Computed values

crystal & system & theory & remark & Ga 1s BE shift (initial state only) vs. mean Ga BE of the defect-free film [eV] & initial-state chemical shift of the Ga 1s XPS binding energy from the same atom's defect-free value [eV] \\
\hline
a-GaZnO (Ga:Zn = 5:1) & Ga atom (bonded to 4 O and 1 H; to 4 O without the defect; 1.71 Å from the defect) at interstitial H (charge -1; as H on metal; nearest metals Ga at 1.6 Å, Ga at 1.7 Å, Ga at 2.8 Å, Ga at 3.0 Å and Ga at 3.1 Å) & r2SCAN & not checked against measurements; a learned potential made the glass; usually not the lowest form at this charge; without the cell's charged background, about 0.2 eV higher per unit of positive charge; with the core hole its sign may differ & -0.02 & -0.13 \\